The reaction Ga* + TiCl4(g) → [1 Ti in Ga's place, with 1 Cl adsorbed]* + GaCl3(g) at a top Ga atom (originally bonded to 3 O) on bare β-Ga2O3(010) (1.37 nm² cell) was studied in r2SCAN+rVV10 (remark: not checked against measurements; the surface is metastable, as it has a lower form), where its reaction energy of the conversion equals -2.03 eV. The reaction Hf* + 2 AlCl3(g) → [2 Al in Hf's place, with 2 Cl adsorbed]* + HfCl4(g) at a top Hf atom (originally bonded to 6 O) on clean m-HfO<sub>2</sub>(-111) (1.31 nm² surface cell) was studied in rev-vdW-DF2//r2SCAN+rVV10 (remark: not checked against measurements), where its reaction energy of the conversion equals -2.78 eV.